## AlCrV2O6 (space group R3)
r²SCAN+U shifted to the HSE06 gap results
computed onset above band gap: 0.06 eV
onset of direct absorption at 10 per μm: 3.01 eV
direct absorption at 589 nm: 0.00 per μm
efficiency of an ideal solar cell 0.5 μm thick by direct absorption: 9.1 %

## Sr-Mg compound Sr$_{5}$Mg$_{24}$ (space group I$\bar{4}$3m, #217)
DFT (r2SCAN) results
mean Bader basin volume (Sr): 22.6 Å³
mean Bader basin volume (Mg): 27.6 Å³

## CrCu$_{3}$S$_{2}$Te$_{2}$ (space group Cmm2, #35)
DFT (r2SCAN) results
volume: 22.5 Å³/atom

## Sr-Y-Ag-In compound SrYAgIn (space group F$\bar{4}$3m, #216)
DFT (r2SCAN) results
volume: 28.1 Å³/atom

## Ti-Nb-Sn compound Ti$_{3}$Nb$_{3}$Sn$_{2}$ (space group R32, #155)
DFT (r2SCAN) results
mean Bader charge (Ti): 0.98 e
mean Bader charge (Nb): -0.07 e
mean Bader charge (Sn): -1.35 e

## Sc2IrPtAl4 (space group Amm2)
DFT (r2SCAN) results
states at the Fermi level per eV per atom of its element (Sc 3d): 0.86
states at the Fermi level per eV per atom of its element (Ir 5d): 0.36
states at the Fermi level per eV per atom of its element (Pt 5d): 0.17
states at the Fermi level per eV per atom of its element (Al 3p): 0.35

## C$_{3}$KN$_{5}$O$_{4}$ (space group P2$_{1}$/c, #14)
DFT (r2SCAN) results
mean electron effective mass: 7.30 m_e

## strontium gallium fluoride SrGaF$_{5}$ (space group C2/c, #15)
DFT (r2SCAN) results
elastic constant (C11): 158 GPa
elastic constant (C12): 24.2 GPa
elastic constant (C13): 53.9 GPa
elastic constant (C22): 121 GPa
elastic constant (C23): 52.6 GPa
elastic constant (C33): 99.0 GPa

## Pt-Ag compound PtAg$_{3}$ (space group R$\bar{3}$m, #166)
DFT (r2SCAN) results
remark: metallic, and in good metals electrons carry most of the heat
bulk over shear modulus: 3.15
longitudinal sound speed: 3.91 km/s
transverse sound speed: 1.85 km/s
mean sound speed: 2.08 km/s
Debye temperature: 243 K
minimum lattice thermal conductivity: 0.65 W/(m K)

## A-site-ordered perovskite Cu$_{3}$Fe$_{4}$NdO$_{12}$
r²SCAN+U results
mean Bader basin volume (Nd): 14.6 Å³
mean Bader basin volume (Cu): 9.1 Å³
mean Bader basin volume (Fe): 7.3 Å³
mean Bader basin volume (O): 11.0 Å³

## rubidium mercury scandium telluride RbHgScTe$_{3}$ (space group Cmcm, #63)
r²SCAN+rVV10 results
electrons per atom (filled shells, Rb 4p): 6.0
band centre from the valence band top (filled shells, Rb 4p): -11.70 eV
electrons per atom (filled shells, Hg 5d): 9.9
band centre from the valence band top (filled shells, Hg 5d): -7.43 eV
electrons per atom (filled shells, Sc 3d): 1.6
band centre from the valence band top (filled shells, Sc 3d): -2.33 eV

## tin iridium telluride SnIr$_{2}$Te$_{6}$ (space group C2/m, #12)
r²SCAN+rVV10 results
field gradient Vzz (Sn): -11.4 ×10²¹ V/m²
field gradient's asymmetry (Sn): 0.36

## HKO$_{7}$Se$_{2}$V (space group P2$_{1}$/m, #11)
r²SCAN+U results
hole mass (along b): 22 m_e
hole mass (at 3° from a): 30 m_e

## SrGa2Al (space group Pnma)
DFT (r2SCAN) results
elastic constant (C11): 110 GPa
elastic constant (C12): 29.2 GPa
elastic constant (C13): 25.3 GPa
elastic constant (C22): 113 GPa
elastic constant (C23): 18.5 GPa
elastic constant (C33): 136 GPa

## zirconium rhodium germanide ZrRh$_{6}$Ge$_{4}$ (space group P$\bar{6}$m2, #187)
DFT (r2SCAN) results
mean Bader charge (Zr): 1.78 e
mean Bader charge (Rh): -0.50 e
mean Bader charge (Ge): 0.30 e

## La2NiRhBi4 (space group P-4m2)
r²SCAN+rVV10 results
nearest neighbours (Ni–Bi): 2.70 Å
nearest neighbours (Rh–Bi): 2.70 Å
nearest neighbours (Bi–Bi): 3.26 Å
nearest neighbours (La–Ni): 3.26 Å